DFT results

DFT-r2SCAN run on As dangling bond (backed by one As, one Ga and one In) with O in place of the As near the interface of Al2O3 on As-terminated In0.5Ga0.5As(001), 0.9 Å into the In0.5Ga0.5As from interface 1, the upper As-terminated (001) face of In0.5Ga0.5As against Al2O3 (remark: one site in one model; one charge is only metastable; the same calculation in HSE06 missed its lab check) finished: transition level above valence band of In0.5Ga0.5As (+1/0) = -0.28 eV